We ran B2GP-PLYP-D3(BJ)//ωB97X-D3(BJ) on the gas-phase ion-pair formation e⁻ + GeF4(PMe3) → GeF3(PMe3)⁺ (as loosely held pieces) + F⁻ + e⁻ (remark: not checked against measurements) and found that its thermochemical threshold energy at 0 K is 7.12 eV.
We ran GGA-PBEsol on the band of the O-H stretch of OH bonded to two Hf (one mode per cell) at the reacting site before the step O-H* + SiMe3(NMe2) → O-SiMe3* + HNMe2 on hydroxylated monoclinic HfO2(001) slab carrying 7.6 bridging OH groups per square nanometer (cell area 1.1 nm²) (remark: not checked against measurements) and found that its infrared intensity (per cell, field normal to the surface) is 10 km/mol.
When a Ge-for-Ga substitution (Ge_Ga) in monoclinic gallium oxide (Ga tetrahedral site, q = +1, defect density 1e20 cm⁻³, without phonon–carrier scattering, orientation-averaged) is calculated with PBEsol (partly with r2SCAN force constants) + T-matrix and Boltzmann transport (remark: the same calculation in r2SCAN missed its lab check on dopants that give free carriers; the defect's scattering is probably a little low; probably a little high, from the phonon mesh), the reduction of the lattice thermal conductivity at 300 K is 2.5 % and the added thermal resistivity at 300 K is 1.5 m K/kW.
When Zn on Ga's site next to interstitial H in InGaZnO4 (P2/m) (Ga and Zn ordered in rows, charge +1, spin 1/2, about C1 symmetry, nucleus: Zn with 4 O at 1.93 to 1.99 Å, 2.48 Å from the atom with the most spin) is calculated with HSE, the quadrupole coupling eQVzz/h of ⁶⁷Zn is -7.32 MHz, the field-gradient asymmetry η is 0.66, the net spin on the atom (in its Voronoi cell) is 0.013 electrons, the net s spin on the atom (in its PAW sphere) is -0.006 electrons, the net p spin on the atom (in its PAW sphere) is -0.007 electrons and the net d spin on the atom (in its PAW sphere) is 0.026 electrons.
When amorphous indium zinc oxide (In:Zn = 1:3 in atomic ratio) with interstitial hydrogen (S6 (153-atom structural model)) is calculated with r²SCAN (remark: a learned potential made the glass; not checked against measurements; the RPA puts such levels lower in energy; the trap may ionise in a larger cell), the transition level below conduction band (+1/-1, between each charge's most stable site) is -1.39 eV.
We ran scalar-relativistic LDA on an isolated neutral Ni–W atom pair (lowest-lying state found, central collision (b = 0), energy in the centre-of-mass frame) (remark: not checked against measurements) and found that its distance of closest approach (at 300 eV) is 0.848 Å, its distance of closest approach (at 1000 eV) is 0.644 Å and its distance of closest approach (at 3000 eV) is 0.4707 Å.
When one Kr atom in glassy SiO2 (at one cell's limiting aperture, a ring window of 9 Si and 9 O atoms, centered 2.58 Å from the closest atom of the undeformed glass, nearest contact Kr–O 2.84 Å) is calculated with transition-state theory on r2SCAN+rVV10 (remark: not checked against measurements; a learned potential made the glass; may hold only below about 10^5 Pa; uncertain by an order of magnitude or more), the log10 of the permeability in mol/(m s Pa) (that cell's, dilute gas, 25 °C) is -19.9.
When substitutional H at the O site in an amorphous Al2O3 stack between TiN(001) electrodes with 5.2 extra O/nm² (site coordinated to 2 Al and 1 Ti, 1.8 Å from the electrode's surface plane at interface 1, 8.6×10¹³ cm⁻²) is calculated with HSE (remark: one site in one model; only its sign was checked against measurements), the shift of the electron barrier (positive if the effective work function rises) is -0.14 eV.
We ran GGA-PBEsol on wurtzite Al0.67Sc0.33N with Ca on 2.08% of the cation sites and Ti on 2.08% of the cation sites (stress-free, one quasi-random Al30Sc16TiCaN48 cell) and found that its static permittivity perpendicular to c (at fixed strain) is 10.27 and its static permittivity along c (at fixed strain) is 14.52.
When the reaction CH3* + H* → CH4(g) (recombinative desorption) at two bonded surface atoms (Ga-CH3 and As-H) on otherwise bare In0.5Ga0.5As(110) (1.46 nm² surface cell) is calculated with transition-state theory on rev-vdW-DF2//r2SCAN+rVV10 (remark: r2SCAN+rVV10 missed its lab check on barriers; a higher saddle may lie on the way; one random arrangement of the alloy), the log10 of the rate constant of crossing the barrier in s⁻¹ (400 °C) is 2.8, the log10 of the rate constant of crossing the barrier in s⁻¹ (550 °C) is 4.7 and the log10 of the rate constant of crossing the barrier in s⁻¹ (700 °C) is 6.0.
We ran PBE0-D3(BJ)//ωB97X-D3(BJ) on the reaction CHF2O(g) + e⁻ → HCOF⁻(g) + F(g) (parent molecule: difluoromethoxy radical) (remark: not checked against measurements) and found that its thermochemical threshold energy at 0 K is 1.77 eV.
We ran B2GP-PLYP-D3(BJ)//ωB97X-D3(BJ) on the gas-phase ion-pair formation e⁻ + FeOBr → FeO⁺ + Br⁻ + e⁻ (remark: not checked against measurements) and found that its thermochemical threshold energy at 0 K is 8.77 eV.
When Mg replacing Ru at the coherent twin interface with (111) twin plane in ruthenium (Ru) (Fm-3m, cubic) is calculated with r²SCAN (remark: not checked against measurements; the reference site may not be converged), the segregation energy (on the site nearest the fault plane, negative if bound) is 0.166 eV and the segregation energy (on the lowest site near the fault, negative if bound) is -0.118 eV.
We ran PBE0-D3(BJ)/SMD//B3LYP-D4 on the aqueous oxidation of the Si-H bond of SiH(SiH3)2-H (a cluster model of silicon) by ClO⁻ (3 further explicit waters, etchant at 1 mol/L, an alternative to the lowest path found, one-step oxidation) (remark: this method missed its lab check) and found that its Gibbs energy barrier at 25 °C (largest rise from the reactants or any minimum reached first) is 79.0 kJ/mol.
When the reaction Ir(Me-amd)(CO)2(g) + 1/4 O2(g) → Ir(s) + CH3NC(CH3)NCH2(g) + 2 CO(g) + 1/2 H2O(g) (Me-amd: N,N'-dimethylacetamidinate) is calculated with RPBE//rev-vdW-DF2 (remark: this method missed its lab check, putting depositions too far uphill), the electronic reaction energy is 1.35 eV, the reaction free energy with each gas at 1 bar (200 °C) is -0.35 eV, the reaction free energy with each gas at 1 bar (300 °C) is -0.66 eV and the reaction free energy with each gas at 1 bar (400 °C) is -0.98 eV.
When the O_Ti defect 4.0 Å beneath the Al-terminated (110) surface of Al3Ti (O displaced from the lattice site after relaxation) is calculated with rev-vdW-DF2, the height of O above the clean surface's top atoms is -2.73 Å, the displacement of O from the lattice site is 1.87 Å, the distance from O to the nearest Al is 1.87 Å, the distance from O to the nearest Ti is 2.23 Å, the Bader charge of O is -1.74 e and the largest displacement of a host atom is 0.25 Å.